Simulation summary

ordered Mg0.5Cd0.5O (Cm) by r²SCAN → nearest neighbours (Mg–O) 1.96 Å, nearest neighbours (Cd–O) 2.18 Å
Ba3AlAs3 (Cmce) by r2SCAN+rVV10 → nearest neighbours (Al–As) 2.50 Å, nearest neighbours (Ba–As) 3.28 Å, nearest neighbours (Ba–Al) 3.32 Å
Gd1 H2 N1 O5 (P2_1) by r2SCAN+rVV10 → nearest neighbours (H–O) 0.97 Å, nearest neighbours (N–O) 1.22 Å, nearest neighbours (Gd–O) 2.35 Å
Tl2HgSnTe4 (I-42m) by r2SCAN+rVV10 → nearest neighbours (Sn–Te) 2.79 Å, nearest neighbours (Hg–Te) 2.88 Å, nearest neighbours (Tl–Te) 3.56 Å